When tetragonal Ta5W4Ru (P4/mmm, No. 123) is calculated with r²SCAN, the permittivity at 633 nm (ε1) is -3.5 and the permittivity at 633 nm (ε2) is 22.

We ran r2SCAN+rVV10 on Eu(TeO3)I (P21/c) and found that its volume is 20.2 Å³ per atom.

We ran r²SCAN on CaRuRh2Ga4 (R-3m) and found that its states at the Fermi level per eV per atom of its element (Ca 3d) is 0.17, its states at the Fermi level per eV per atom of its element (Ru 4d) is 0.45, its states at the Fermi level per eV per atom of its element (Rh 4d) is 0.30, its states at the Fermi level per eV per atom of its element (Ga 4s) is 0.042 and its states at the Fermi level per eV per atom of its element (Ga 4p) is 0.17.

When orthorhombic Ca3Zn2 (Immm, No. 71) is calculated with r²SCAN, the absorption of a small sphere in water (400 to 700 nm) is 44 μm²/μm³ and the absorption of a small sphere in water (700 to 1350 nm) is 5.1 μm²/μm³.

When Ta2VMo (P4/mmm) is calculated with r²SCAN, the quadrupole coupling size (V) is 0.119 MHz, the highest NQR line (V) is 0.026 MHz, the field gradient Vzz (Mo) is -1.07 ×10²¹ V/m², the field gradient's asymmetry (Mo) is 0.00, the quadrupole coupling size (Mo) is 0.567 MHz and the highest NQR line (Mo) is 0.170 MHz.

We ran r²SCAN on tetragonal VCu2Au3 (P4/mmm, No. 123) and found that its electrons per atom (filled shells, V 3d) is 3.9, its band centre from the Fermi level (filled shells, V 3d) is -1.47 eV, its electrons per atom (filled shells, Cu 3d) is 9.8, its band centre from the Fermi level (filled shells, Cu 3d) is -2.57 eV, its electrons per atom (filled shells, Au 5d) is 9.7 and its band centre from the Fermi level (filled shells, Au 5d) is -5.00 eV.

When Zr3Cu4Sn4 (Immm) is calculated with r²SCAN, the electrons per atom (filled shells, Sn 5p) is 3.2 and the band centre from the Fermi level (filled shells, Sn 5p) is -3.59 eV.

When triclinic FeVMoO7 (P-1, No. 2) is calculated with r2SCAN+U, the field gradient Vzz (Fe) is 1.58 ×10²¹ V/m², the field gradient's asymmetry (Fe) is 0.83, the field gradient Vzz (V) is -1.80 ×10²¹ V/m², the field gradient's asymmetry (V) is 0.93, the quadrupole coupling size (V) is 2.26 MHz and the highest NQR line (V) is 0.439 MHz.